First-principles data

Compound  Symmetry  System  Theory  Remark  Total spin moment per cell [μ_B]  Largest single-site spin moment (m_max) [μ_B]
rhombohedral Bi₂TeI  R3̄m, no. 166  Br-on-Te substitution, dopant: Br, 25%  optB88-vdW  doubtful  0.199  0.119
cubic Ge₃N₄  I4̄3d, no. 220  C-on-N substitution, on 1 of 16 sublattice sites  MS2  -  1  0.246
orthorhombic BaTiO₃  Pmm2, no. 25  Nb-on-Ti substitution, biaxial ε∥ = -1% on (100), 25% Nb  DFT (r2SCAN)  doubtful  0.250  0.049
rhombohedral ZnNi₃O₄  R3̄m, no. 166  Ga-on-Ni substitution, on 1 of 12 sublattice sites  DFT (PBEsol)  doubtful: the moment doesn't fit the electron count, so bands are partly filled on this k-mesh  1.474  1.278
half-Heusler TaFeSb  F4̄3m, no. 216  neutral Fe on the Sb site, periodic cell with 24 atoms  DFT (PBEsol)  -  2.999  2.573
tetragonal TiGeO₄  I4₁/a, no. 88  neutral Ge vacancy, periodic cell with 24 atoms  DFT (PBEsol)  -  3.999  0.579
rocksalt RbBr  Fm3̄m, no. 225  S-on-Br substitution, dopant: S, 25%  DFT (PBE)  -  1  0.848
triclinic MnSb₂Se₄  P1̄, no. 2  neutral Sb self-interstitial, periodic cell with 28 atoms  optB86b-vdW  not the ground state  18.99  4.166